Simulation summary

We ran PBEsol on a neutral Br interstitial in vacancy-ordered double perovskite Rb2TeBr6 (Fm-3m) (36-atom cell) and found that its net magnetic moment of the simulation cell (spin only) is 1 Bohr magnetons and its maximum local spin moment is 0.370 Bohr magnetons.

When a N substitutional on O (site 1 of 8) in ordered Mg<sub>0.5</sub>Zn<sub>0.5</sub>O (P3m1, #156) (x_N = 4.17%) is calculated with PBEsol, the net magnetic moment of the simulation cell (spin only) is 1 Bohr magnetons and the maximum local spin moment is 0.499 Bohr magnetons.